{"compound": "amorphous multicomponent oxide with In, Ga and Zn cations in a mole ratio of 2:3:1", "system": "O vacancy with one H 3.3 Å away (charge 0; as H on metal; the missing O was bonded to 2 In, 1 Ga and 1 Zn; the metals nearest to the vacant site are In at 1.9 Å, In at 2.0 Å, In at 2.6 Å, In at 2.8 Å and Ga at 3.4 Å)", "method": "r²SCAN", "remark": "not checked against measurements; a learned potential made the glass; this form is never the stable one in HSE06", "overall ESR hyperfine broadening from In, Ga and H nuclei (standard deviation σ) [mT]": 223.6, "rms width of the whole ESR spectrum from In, Ga and H hyperfine coupling with the dominant nucleus omitted [mT]": 84.9, "spin participation ratio (as a fraction of a cell of about 170 atoms)": 0.055}